1. AuCuGe<sub>2</sub>Sr (I-4m2, tetragonal): PET-OMat-S (machine-learned potential) B<sub>0</sub> 65 GPa
2. CuLa<sub>2</sub>Sc (P4mm, tetragonal), on the lattice of La2ScAg: GGA-PBEsol average DOS within approximately ±0.2 eV of the Fermi level 1.398 states/eV per atom, mean Fermi velocity ⟨v<sub>F</sub>⟩ 2.642 10⁵ m/s, directionally averaged bare plasma frequency 3.843 eV, ab-plane unscreened plasma frequency 4.189 eV, c-axis Drude plasma frequency 3.035 eV, ρ × λ (directional average) 11.94 10⁻¹⁶ Ω m²
3. BiF<sub>8</sub>Na<sub>5</sub> (C2/m, monoclinic): WC volume 16 Å3/atom
4. AgLiO<sub>4</sub>Sr<sub>2</sub> (P4/mmm, tetragonal): r²SCAN+rVV10 conduction-band effective mass 1.01 m0